DFT results

| Compound | System | Method | Remark | Result |
|---|---|---|---|---|
| amorphous In-Ga-O with In:Ga = 2:1 | O atom (bonded to 3 In and 1 Ga; 3.79 Å from the defect) (the lower in coupling of 2 such) at interstitial H (charge +1; as a hydroxyl; nearest metals In at 2.5 Å, In at 2.6 Å, In at 2.8 Å, Ga at 2.8 Å and In at 3.1 Å) | LAK on r2SCAN geometries | such values missed their lab check; a learned potential made the glass; the sign means little, as η is near 1 | C_Q(¹⁷O) -1.74 MHz |
| clean β-Si₃N₄(0001) surface | Al atom (bonded to 3 N of the surface) of reacted AlEt3 (split into Al (on N) and 3 × C2H5 (on Si)), coverage 0.67 per nm² | HSE06 ΔSCF on r2SCAN+rVV10 geometries | not checked against measurements; the surface is metastable, as it has a lower form; other products may be lower | Al 2p3/2 binding energy shift with respect to Al bound to 3 C in gas-phase triethylaluminum 1.38 eV |
| amorphous Ga-Zn-O with Ga:Zn = 2:1 | Ga atom (bonded to 5 O; 3.45 Å from the defect) at interstitial H (charge +1; as a hydroxyl; nearest metals Ga at 2.4 Å, Ga at 2.5 Å, Zn at 2.5 Å, Ga at 2.6 Å and Ga at 3.4 Å) | DFT (r2SCAN) | not checked against measurements; a learned potential made the glass; includes a lasting rearrangement of the glass; without the cell's charged background, about 0.2 eV higher per unit of positive charge; with the core hole its sign may differ | initial-state chemical shift of the Ga 1s binding energy from its mean in the defect-free film 0.11 eV; initial-state Ga 1s core-level binding energy shift relative to the same atom in the defect-free structure 0.03 eV |
| amorphous InGaZnO₄ generated with a cooling rate of 270 K/ps | Ga atom (bonded to 5 O; 3.39 Å from the defect) at two interstitial H from a split H2 (charge 0; as one H on metal and a hydroxyl; the metals nearest to either H are Zn at 1.7 Å, In at 2.1 Å, Zn at 2.5 Å, Zn at 2.5 Å and In at 2.7 Å) | LAK on r2SCAN geometries | such values missed their lab check; a learned potential made the glass | C_Q(⁷¹Ga) -25.1 MHz |